First-principles data

1. clean W(110) surface after addition of 4.7 F/nm², recoil ejection of F from the surface, F sitting 0.12 Å below the top atom, 3-fold coordinated to substrate W, kicked straight out along the normal, lateral cell area 0.85 nm², 0 K: r²SCAN molecular dynamics (remark: not checked against measurements) outward kinetic energy left to the F once it has escaped (estimated after a recoil of 5.452 eV) 0.17 eV, outward kinetic energy left to the F once it has escaped (estimated after a recoil of 7.541 eV) 2.29 eV